First-principles data

Q: What does r2SCAN + T-matrix and Boltzmann transport give for a substitutional Ag impurity at the In site in rhombohedral indium gallium zinc oxide (R3m, #160) (1 × 10²⁰ neutral defects per cm³, each with 2 unpaired electrons, ordered configuration, averaged over crystal directions) (remark: this method missed its lab check; leaves out scattering by the defect's spin or reorientation; the change in the bonds probably reaches beyond the atoms calculated; the real, disordered material conducts heat much less well)?
A: The lattice thermal conductivity κL at 300 K in the mass-only approximation for defect scattering is 24.0 W m⁻¹ K⁻¹ and the lattice thermal conductivity κL at 300 K including only the force-constant perturbation of the defect is 22.9 W m⁻¹ K⁻¹.